- NpS2 (P-3m1): r2SCAN+rVV10 magnetic moment 0.00 μB per atom
- Cu2SiSe3 (Cmc21): r2SCAN+rVV10 magnetic moment 0.00 μB per atom
- Cr2HfO8 (P-3m1): r2SCAN+rVV10 magnetic moment 0.00 μB per atom
- SrLa3Sc2Ir2O12 (P1): r2SCAN meta-GGA (remark: the magnetic order is undecided) magnetic moment 0.05 μB per atom
- Ti2TaC3 (P-3m1): r2SCAN meta-GGA magnetic moment 0.00 μB per atom
- HgTiTeO6 (P312): r2SCAN meta-GGA magnetic moment 0.00 μB per atom
- As2O5 (P21/c): r2SCAN meta-GGA magnetic moment 0.00 μB per atom
- LaPd2 (Cmcm): r2SCAN meta-GGA magnetic moment 0.00 μB per atom
- RuP4O11 (P21/c): r2SCAN+rVV10 magnetic moment 0.00 μB per atom
- Pb8Tc2O11 (P4/nnc): r2SCAN meta-GGA magnetic moment 0.00 μB per atom
- Rb4LiSc2CuP4 (Pmm2): r2SCAN+rVV10 magnetic moment 0.00 μB per atom
- HgGeSiO5 (C2/c): r2SCAN meta-GGA magnetic moment 0.00 μB per atom